Simulation summary

Within DFT (r2SCAN), a pair made of a boron atom occupying a silicon lattice site and a boron atom occupying a silicon lattice site in 3C-silicon carbide (F-43m) (3C polytype, charge -1, Cs symmetry, atom: the defect's B with the longer distance to its nearest C, with 4 C as neighbours) is found to have a single-atom (Einstein) wavenumber (stiffest axis, with all other atoms held) of 686 cm-1, a single-atom (Einstein) wavenumber (middle axis, with all other atoms held) of 618 cm-1 and a single-atom (Einstein) wavenumber (softest axis, with all other atoms held) of 538 cm-1.